First-principles data

amorphous WO3 with 4.1 OH per nm² (a model of tungsten's native oxide), reaction O-H* + MoCl5 → O-MoCl4* + HCl at a full inhibitor layer of bis(dimethylamino)dimethylsilane (bound by SiMe2(NMe2)2 + 2 H* → SiC4H13N* + C2H7N; 2.0 per nm²), less one molecule per cell,, 1.46 nm² cell by HSE06-D3(BJ)//r2SCAN+rVV10 (remark: not checked against measurements; a product has no bond to the surface, and might desorb; a surface atom is drawn up, over an unknown barrier; one patch of a glass that a learned potential made) -> reaction energy (from the separated reactants to the adsorbed products) -2.08 eV, reaction energy (from the separated reactants to the separated products) -1.91 eV
reaction Ti(CH3CH(CH3)O)3(NH)* + H* → Ti(CH3CH(CH3)O)2(NH)* + CH3CH(CH3)OH* on N/Ti-terminated TiN(100) by rev-vdW-DF2 (remark: this method puts whole depositions too far uphill) -> reaction energy (each species adsorbed separately) 1.14 eV
the reaction SiH3F* → SiH3* + F* on Si/Ti-terminated C54-TiSi2(131) (axes a < b < c) by rev-vdW-DF2 (remark: not checked against measurements) -> reaction energy (each species adsorbed separately) -1.03 eV
elementary step SiI3CH2CHCH2* → CH2CHCH2* + SiI3* on Ni-terminated δ-phase Ni2Si(100) (b < a < c setting) by r2SCAN+rVV10//rev-vdW-DF2 (remark: not checked against measurements) -> reaction energy (each species adsorbed separately) -1.32 eV
OH-terminated amorphous SiO2 (4.1 OH/nm²), reaction O-H* + (O)2SiCl2* → (O)3SiCl* + HCl (later ligand exchange; following O-H* + SiCl4 → O-SiCl3* + HCl and then O-H* + O-SiCl3* → (O)2SiCl2* + HCl; the grafted Si is bonded to two O of the surface), periodic surface cell, 1.45 nm² by r2SCAN+rVV10 (remark: not checked against measurements; may be largely strain; one patch of a glass that a learned potential made) -> reaction energy (to the separated products) 1.07 eV, reaction energy (to the adsorbed products, before desorption) 0.80 eV, desorption energy of the gaseous product 0.28 eV
amorphous Si3N4 with surface densities of 4.3 NH2 and 4.3 NH per nm², reaction N-H* + HfCp2Cl2 → N-Hf(C5H5)2Cl* + HCl (HfCp2Cl2 = dichlorobis(cyclopentadienyl)hafnium) at a full inhibitor layer of acetylacetone (enol) (bound by Hacac + NH2* → C5H7O2* + NH3; 3.4 per nm²), less one molecule per cell,, simulation cell cross-section 1.16 nm² by HSE06-D3(BJ)//r2SCAN+rVV10 (remark: not checked against measurements; its edge-sharing tetrahedra may be unusually reactive; one patch of a glass that a learned potential made; the slab has a lower form) -> reaction energy (from the separated reactants to the separated products) 2.23 eV
HfHNCl* dissociation to HfNCl* + H* on the HfN(100) surface exposing both Hf and N by rev-vdW-DF2 (remark: this method puts whole depositions too far uphill; the program warned about an electronic state) -> reaction energy (each species adsorbed separately) 0.72 eV
BCl* → B* + Cl* on Co(0001) by rev-vdW-DF2 (remark: not checked against measurements) -> reaction energy (each species adsorbed separately) 0.21 eV
the reaction cyclo[C(C)CCHCHCH]* → cyclo[CCCHCHCH]* + C* on Al/Ni-terminated NiAl(110) by RPBE//rev-vdW-DF2 (remark: not checked against measurements) -> reaction energy (each species adsorbed separately) 0.09 eV
reaction BC* → B* + C* on Al-terminated θ-CuAl2(001) by rev-vdW-DF2 (remark: not checked against measurements) -> reaction energy (each species adsorbed separately) 0.59 eV
a-Ta2O5 with a surface OH coverage of 4.7 per nm², reaction O-H* + HfCl4 → O-HfCl3* + HCl at a full inhibitor layer of butanethiol (bound by BuSH + OH* → C4H9S* + H2O; 3.1 per nm²), less one molecule per cell,, simulation cell cross-section 1.27 nm² by optB88-vdW//r2SCAN+rVV10 (remark: not checked against measurements; one patch of a glass that a learned potential made; the separated products may be too high; the slab has a lower form) -> reaction energy (from the separated reactants to the separated products) -0.79 eV
reaction Ru(dmpd)2* → Ru(CH3C(CH)CHC(CH2)CH3)(dmpd)* + H* on Ru(0001), dmpd: 2,4-dimethylpentadienyl by RPBE//rev-vdW-DF2 (remark: this method puts whole depositions too far uphill) -> reaction energy (each species adsorbed separately) -1.77 eV
a-Al2O3 with a surface OH coverage of 7.2 per nm², reaction [C6H6N]* + Mo(cht)(CO)3 → [C6H6N]Mo(cht)(CO)2* + CO (Mo(cht)(CO)3 = tricarbonyl(cycloheptatriene)molybdenum) at a full inhibitor layer of aniline (bound by aniline + OH* → C6H6N* + H2O; 4.5 per nm²), less one molecule per cell,, simulation cell cross-section 1.11 nm² by HSE06-D3(BJ)//r2SCAN+rVV10 (remark: not checked against measurements; one patch of a glass that a learned potential made; the slab has a lower form) -> reaction energy (from the separated reactants to the separated products) 1.07 eV
Si0.5Ge0.5(100)-(2×1), with one Cl on each dimer atom, etch step (*Ge)(*Si)SiCl2 + Cl(g) → (*Si)SiCl3 + *Ge• (Cl• breaking the Si-Ge back bond, from the Si side; once the site has reacted with 1 Cl2), 1.22 nm^2 surface supercell by HSE06-D3(BJ)//r2SCAN+rVV10 with a ωB97M-V cluster correction (remark: not checked against measurements; includes the strain of a crowded layer; its electronic state is in doubt; one random arrangement of the alloy; without the halogen atom's spin-orbit coupling) -> reaction energy (from the separated reactants to the product) -2.40 eV
the reaction RhCp(CO)2* + O* → Rh(cyclo[CCHCHCHCH])(CO)2* + OH* on Rh(111) by r2SCAN+rVV10//rev-vdW-DF2 (remark: this method puts whole depositions too far uphill; a ligand is bound by another atom than usual; the slab's lower magnetic state isn't used) -> reaction energy (each species adsorbed separately) -0.84 eV
the reaction CH3CCH* → CH3CC* + H* on Ru/Si-terminated CsCl-type RuSi(110) by r2SCAN+rVV10//rev-vdW-DF2 (remark: not checked against measurements) -> reaction energy (each species adsorbed separately) 0.22 eV
reaction WCp2* + O* → W(Cp)* + cyclo[CH(O)CHCHCHCH]* on W(110) by optB88-vdW//rev-vdW-DF2 (remark: this method puts whole depositions too far uphill) -> reaction energy (each species adsorbed separately) 1.50 eV
AlCl3* + RhCl3* -> AlCl4* + RhCl2* on Al/Rh-terminated RhAl (110) by r2SCAN+rVV10//rev-vdW-DF2 (remark: this method puts whole depositions too far uphill) -> reaction energy (each species adsorbed separately) -0.47 eV
a-HfO2 with a surface OH coverage of 6.7 per nm², reaction O-H* + HfCpCl3 → O-Hf(C5H5)Cl2* + HCl (HfCpCl3 = trichloro(cyclopentadienyl)hafnium) at a full inhibitor layer of bis(dimethylamino)dimethylsilane (bound by SiMe2(NMe2)2 + H* → SiC4H12N* + C2H7N; 1.7 per nm²), less one molecule per cell,, simulation cell cross-section 1.19 nm² by HSE06-D3(BJ)//r2SCAN+rVV10 (remark: not checked against measurements; one patch of a glass that a learned potential made) -> reaction energy (from the separated reactants to the adsorbed products) -1.08 eV
Langmuir–Hinshelwood step MoO2Br2* + H* → MoO2Br* + HBr* on the Si-terminated (10-11) plane of hexagonal-phase MoSi2 by rev-vdW-DF2 (remark: this method puts whole depositions too far uphill) -> reaction energy (each species adsorbed separately) 1.08 eV
the reaction Al(CH3)3* + MoCl4* → Al(CH3)3Cl* + MoCl3* on Mo(110) by RPBE//rev-vdW-DF2 (remark: this method puts whole depositions too far uphill; a pose with a barely broken bond is lower) -> reaction energy (each species adsorbed separately) 0.72 eV
Al(CH3)3Br* dissociation to Al(CH3)3* + Br* on the Al3Sc(111) surface exposing both Al and Sc by RPBE//rev-vdW-DF2 (remark: this method puts whole depositions too far uphill; an adsorbate has partly split) -> reaction energy (each species adsorbed separately) -0.25 eV
porous organosilicate glass (SiCOH) with a CH3:Si ratio of 2:3 (Si27C18O45H54 model), reaction Si-CH3 + HCl → Si-Cl + CH4 of one molecule with one Si-CH3 bond, one bond chosen as representative, 1.83 Å long, coordination 3 O + 1 C at the attacked Si and 3 H + 1 Si at the leaving C, angles to the bond at that C 110°, 111°, 111° by r2SCAN on r2SCAN+rVV10 geometries (remark: the same calculation in r2SCAN+rVV10 missed its lab check on reaction energies; the glass is a bond-switching model) -> reaction energy (from the free gas and the empty glass, with the by-product removed to the gas, negative if favourable) -0.95 eV
IrH(CO)2(ads) → IrH(CO)(ads) + CO(ads) on Ir(111) by optB88-vdW//rev-vdW-DF2 (remark: this method puts whole depositions too far uphill) -> reaction energy (each species adsorbed separately) -0.14 eV